r²SCAN gives Cl substituting for Si at the (114)[1-10] symmetric tilt grain boundary in C11b WSi2 (substituting on the most open Si site, one solute atom per 0.82 nm²) (remark: not checked against measurements) a segregation energy from a substitutional site in bulk WSi2 (negative if bound) of -2.09 eV.